Calculated properties

| crystal | space group | theory | EFG tensor eigenvalue Vzz for As [×10²¹ V/m²] | asymmetry parameter of the electric field gradient at As | size of the As NMR quadrupolar coupling CQ [MHz] | highest zero-field quadrupole resonance frequency of the As nuclei [MHz] | EFG tensor eigenvalue Vzz for P [×10²¹ V/m²] | asymmetry parameter of the electric field gradient at P |
|---|---|---|---|---|---|---|---|---|
| Y6As2PSe3 | C2/m | r²SCAN | 1.08 | 0.35 | 8.12 | 4.14 | 0.46 | 0.69 |